Computed values

Crystal  Case  Functional  Remark  net Bader charge on the lower PtSi per unit interface area [e/nm²]  net Bader charge per unit area of the TiN [e/nm²]  Areal net Bader charge of the upper PtSi [e/nm²]
7 atomic layers of N-terminated rocksalt TiN(111) between MnP-type PtSi(010) leads  stack listed bottom to top, 3:13:3 surface unit cells, maximum strain 2.8%, twist between close-packed rows of successive crystals 1° then 1°  r2SCAN meta-GGA  an idealized interface; a lower structure may exist  7.4  -15.6  8.1